monoclinic SrLaN2 (C2/m) by r²SCAN -> average volume of strontium atoms by Bader partitioning 18.6 Å^3, average volume of lanthanum atoms by Bader partitioning 26.4 Å^3, average volume of nitrogen atoms by Bader partitioning 17.2 Å^3
orthorhombic Ti2Pt3Al (Cmmm) by r²SCAN (remark: metallic, and in good metals electrons carry most of the heat) -> B/G ratio 3.26, longitudinal acoustic velocity 4.63 km/s, transverse wave speed cT 2.16 km/s, mean sound velocity vm 2.43 km/s, θ_Debye 293 K, amorphous limit of the lattice thermal conductivity 0.82 W/(m·K)
cubic Fr2NaEuI6 (Fm-3m), Mössbauer hyperfine parameters of 151Eu by r2SCAN+rVV10 -> isomer shift (IS) at the Eu site relative to EuF3 -3.8 mm/s
orthorhombic ordered Mg0.5Zn0.5Pt (Cmmm) by r²SCAN -> absorption cross section per particle volume (C_abs/V) for a small sphere immersed in water, 400 to 700 nm 20 μm²/μm³, absorption cross section per particle volume (C_abs/V) for a small sphere immersed in water, 700 to 1350 nm 5.5 μm²/μm³
CuInSn2Se5 (Cmc21) by r2SCAN+rVV10 -> minimum Cu–Se interatomic distance 2.36 Å, minimum In–Se interatomic distance 2.63 Å, minimum Sn–Se interatomic distance 2.66 Å
SbSe2 (P-3m1) by r2SCAN+rVV10 -> mean net atomic charge of Sb from Bader analysis 1.09 e, mean net atomic charge of Se from Bader analysis -0.55 e
Sr2SiSe2S2 (P21/m) by r2SCAN+rVV10 -> elastic constant C44 22.7 GPa, elastic constant C55 29.3 GPa, elastic constant C66 15.5 GPa, elastic constant C15 -15.6 GPa, elastic constant C25 1.2 GPa, elastic constant C35 7.3 GPa
Y3Co2Si7 (Amm2) by r²SCAN -> mean atomic volume 16.6 A^3/atom
KAg2CuSe2 (C2/m) by r2SCAN shifted to the HSE06 gap -> RI (long-wavelength limit) 2.88, ε∞ 8.29, index of refraction n for 589 nm light 2.84, Δn (long-wavelength limit) 0.462, birefringence at a wavelength of 589 nm 0.292, direct absorption edge (α = 1 μm⁻¹) 0.75 eV
La8PdGa2 (C2/m) by r²SCAN -> mean atomic volume 30.7 A^3/atom
tetragonal Sr2Pd4In3Sn (P-4m2) by r²SCAN -> total DOS at the Fermi energy calculated with SOC 0.45 per eV per atom
YMgAgAl (F-43m) by r²SCAN -> occupation n_4d per Y atom 2.6, yttrium 4d band centre (filled states only, Fermi level at zero) -2.19 eV, occupation n_4d per Ag atom 9.8, silver 4d band centre (filled states only, Fermi level at zero) -5.30 eV, occupation n_3p per Al atom 2.8, aluminum 3p band centre (filled states only, Fermi level at zero) -2.22 eV
hexagonal AmRe3O12 (P63/m) by r²SCAN -> mean atomic volume 17.6 A^3/atom
SrMg11Rh (C2/m) by r²SCAN -> occupation n_4d per Rh atom 9.0, rhodium 4d band centre (filled states only, Fermi level at zero) -1.99 eV
rhombohedral Y(HCO2)3 (R3m) by r²SCAN -> me* (DOS) 2.1 m0, effective conduction band density of states (300 K) 7.6e+19 cm⁻³, energy offset of the second conduction band from the first 0.00 eV, hole effective mass mh* 2.1 m0, m*_DOS,h 12 m0, effective density of states at the valence band edge at 300 K 1e+21 cm⁻³
trigonal IrCdTlH6 (P312) by r²SCAN -> minimum Ir–H interatomic distance 1.67 Å, minimum Cd–H interatomic distance 2.18 Å, minimum Tl–H interatomic distance 2.50 Å